First-principles data

Compound	Symmetry	Case	experimental value	Method	Remark	Result
SnPS$_3$	R-3	ultrathin sheet, 3L	-	r2SCAN+rVV10	-	energy of cleavage 0.2 J/m2
MgY2S4	Cmc21	neutral Y-on-Mg antisite, 28-atom cell, from the pure elements	-	DFT-LDA	doubtful: it includes the strain energy of another functional's geometry	formation energy E$_f$ -1.8 eV
Nb2WCN2	P-6m2	neutral C vacancy, 24-atom cell	-	r²SCAN	-	average outward displacement of the defect's nearest neighbors 0.025 Å; largest host-atom relaxation distance 0.027 Å
DyAgTe$_2$	P-42$_1$m	(100) surface plane, 3.5 Å thick film	-	r²SCAN	-	ionization potential 5.3 eV
Li2CuSn2	I41/amd	-	-	r2SCAN+SOC	-	near-Fermi-level density of states (DOS, window half-width ≈ 0.2 eV) 0.254 states/eV per atom
Li$_3$LaNb$_4$O$_{12}$	Im-3	silver-for-lithium substitution (Ag$_{\mathrm{Li}}$), 1 out of 6	-	r²SCAN	-	length of lattice vector a 7.732 Å; ⟨d$_{NN}$⟩ (dopant site, 4-fold coordination) 2.313 Å; atomic volume change ΔΩ/Ω$_0$ 2.148 %
Y$_4$C$_5$	Pbam	phosphorus-for-carbon substitution (P$_{\mathrm{C}}$) (site 1 of 3), 1 out of 20	-	r²SCAN	doubtful: the cells may differ in a second way, such as a distortion that only some of them made, so their differences needn't come from the stated change	near-Fermi-level density of states (DOS, window half-width ≈ 0.4 eV) 0.318 states/eV per atom
Sr$_2$ZnPAs	Cmc2$_1$	(110) surface plane, 12.2 Å thick film	-	HSE	-	calculated lowest direct band-gap energy E$_{dir}$ 1.251 eV
ScCoGa$_3$	Pm-3m	neutral missing gallium atom (v$_{\mathrm{Ga}}$) (14-fold site), calculated in a cell of 30 atoms	-	r²SCAN	-	average outward displacement of the defect's nearest neighbors -0.019 Å; largest host-atom relaxation distance 0.305 Å
GeS$_2$	I-42d	cadmium-for-germanium substitution (Cd$_{\mathrm{Ge}}$), 1 out of 10	-	N12	doubtful: it includes the strain energy of another functional's geometry	substitution energy 2.8 eV
Hf$_2$Co$_2$Zn	Immm	-	-	GGA-PBEsol	-	bulk modulus B 168 GPa
AuAl	P4/nmm	(001) surface, 21.0 Å film	bulk AuAl (phase not stated): band gap = 0 eV (metallic, no gap)	r2SCAN+D4	-	calculated bandgap energy 0.0 eV
cubic In$_2$Ge$_2$O$_7$	-	rhodium-for-germanium substitution (Rh$_{\mathrm{Ge}}$), 1 out of 8	-	HSE12s	-	calculated E$_{gap}$ (HOMO-LUMO) 2.182 eV; M$_{tot}$ per cell 1 Bohr magnetons; maximum atom-resolved spin moment 0.695 Bohr magnetons
CrCo$_3$	P6$_3$/mmc	(0001) surface plane, 7.8 Å thick film	-	GGA-PBEsol	doubtful	near-Fermi-level density of states (DOS, window half-width ≈ 0.2 eV) 1.009 states/eV per atom; spin polarization around the Fermi energy -74.28 %; maximum atom-resolved spin moment 1.917 Bohr magnetons
Co$_2$Cu$_3$	C2/m	-	-	GGA-PBEsol	-	V/N 11 A^3/atom
Co8Ni3	C2/m	-	-	r²SCAN	-	length of lattice vector a 7.753 Å; b-axis lattice constant 3.535 Å; c lattice constant 8.901 Å; density 9.164 g/cm³; mean nearest-neighbour (NN) spacing 2.447 Å; angle β between the conventional lattice vectors a and c 105.8 degrees
MgY$_3$Pd$_2$CuAl$_2$	Amm2	neutral magnesium-on-aluminum antisite defect (Mg$_{\mathrm{Al}}$), calculated in a cell of 36 atoms	-	WC	-	near-Fermi-level density of states (DOS, window half-width ≈ 0.4 eV) 0.637 states/eV per atom
NbIn	I4/mmm	Pb substituting for In, 1 in 12	-	MS0	doubtful: it includes the strain energy of another functional's geometry	substitution energy 0.3 eV
Ti$_5$In	-	thin film exposing the (010) face, approx. thickness 12 Å, Nb instead of the outermost Ti	-	HSE12	-	calculated bandgap energy 0.0 eV
marcasite FeS$_2$	-	-	formation enthalpy = -169.4 kJ/mol (marcasite, 298 K)	r²SCAN	-	heat of formation -0.5 eV/atom
BaLaAu$_2$Zn$_2$	P-3m1	aluminum-for-zinc substitution (Al$_{\mathrm{Zn}}$), 1 out of 8	-	r2SCAN+SOC	-	substitution energy -0.1 eV
TiVC	R3m	(11-20) surface plane, 7.5 Å thick film	-	rVV10	-	near-Fermi-level density of states (DOS, window half-width ≈ 0.2 eV) 0.998 states/eV per atom
D019 Ti$_3$In	P6$_3$/mmc	vanadium-for-titanium substitution, 1 out of 18	-	r²SCAN	-	near-Fermi-level density of states (DOS, window half-width ≈ 0.4 eV) 1.086 states/eV per atom
RuCuAl$_3$	I4mm	(110) surface plane, 6.6 Å thick film	-	MACE-MPA-0 (machine-learned potential)	-	specific surface energy 1.3 J/m2